formula & method & remark & segregation energy referenced to the identical defect in bulk TaN (negative values favor segregation) [eV] \\
\hline
diffusion of the Ta vacancy along the Σ7 (21-30) twin boundary in WC-type TaN & RPBE & not checked against measurements & 0.04 \\